Simulation summary

At the AM05 level, rock-salt InP (Fm-3m) (-1% biaxial strain in the (001) plane) shows a mean density of states in a window of roughly ±0.2 eV centred on E$_{F}$ of 0.540 states/eV per atom, a ⟨v$_{F}$⟩ of 7.353 10⁵ m/s, an elastic strain energy of 2.151 meV atom⁻¹ and a direction-averaged in-plane stress σ$_{ip}$ (positive for tension) of -1.855 GPa.